With r²SCAN, we obtain for shear displacement of 1/2[1-10] across the (111) slip plane in Ge (Fd-3m) (shuffle set, 2% biaxial tensile strain in the slip plane) (remark: not checked against measurements) an unstable stacking energy, atoms relaxed only perpendicular to the fault plane of 1534 mJ/m², a position of the unstable stacking fault as a fraction of the slip vector (normal relaxation only) of 0.5 and an ideal shear strength (atoms relaxed only normal to the slip plane) of 12.95 GPa.
With r²SCAN, we obtain for shear displacement of 1/6[11-2] across the (111) slip plane in BN (F-43m) (glide-set plane, compressed 3% along the slip-plane normal, with the work term of that constant normal stress included in the energy) (remark: not checked against measurements) an unstable stacking energy, atoms relaxed only perpendicular to the fault plane of 3812 mJ/m², a position of the unstable stacking fault as a fraction of the slip vector (normal relaxation only) of 0.5, an ideal shear strength (atoms relaxed only normal to the slip plane) of 83.39 GPa and a generalised stacking fault energy at complete slip, with relaxation restricted to the normal direction of 341 mJ/m².
Calculations on shear displacement of 1/3[11-20] across the (0001) slip plane in WC (P-6m2) with PBEsol on r²SCAN geometries (remark: not checked against measurements) yield an unstable stacking energy, atoms relaxed only perpendicular to the fault plane of 4588 mJ/m².
With PBEsol on r²SCAN geometries, we obtain for shear displacement of 1/2[1-10] across the (111) slip plane in GaP (F-43m) (shuffle-type slip, 10×10²⁰ h⁺/cm³ of free carriers) (remark: not checked against measurements) an unstable stacking energy, atoms relaxed only perpendicular to the fault plane of 1333 mJ/m².